Ba₃Sc₂O₅S (space group P4/mmm), conduction-band electrons by r2SCAN + spin-orbit coupling → Seebeck coefficient at 600 K and a carrier concentration of 1e+18 cm⁻³ -547 μV K⁻¹, Seebeck coefficient at 600 K and a carrier concentration of 1e+19 cm⁻³ -351 μV K⁻¹, Seebeck coefficient at 600 K and a carrier concentration of 1e+20 cm⁻³ -175 μV K⁻¹, Seebeck coefficient at 600 K and a carrier concentration of 1e+21 cm⁻³ -56 μV K⁻¹